Computed values

Crystal, Space group, Case, Functional, Result, observed
W2GaCuO8, P2, +1.5% shear strain between [001] and [010], HSE06, computed minimum direct energy gap 1.368 eV, -
ZrSeTe, -, atomically thin sheet, PBEsol, work function 5.0 eV, -
stannite Cu2HgSnSe4, I-42m, -, LDA+U, computed band-gap energy 0.0 eV, band gap 0.17 eV (tetragonal)
Rb5Cl4I, P4/mmm, on the lattice of Cs5Cl4I, PBE0@PBE, computed minimum direct energy gap 5.158 eV, -